According to DFT-r2SCAN, BaAg₂GeSe₂S₂ [No. 42] (remark: doubtful: the cell and its end members may not have kept one structure) has a mixing enthalpy with respect to I4̄2m BaAg₂GeS₄ and I4̄2m BaAg₂GeSe₄ of 7.086 meV per atom.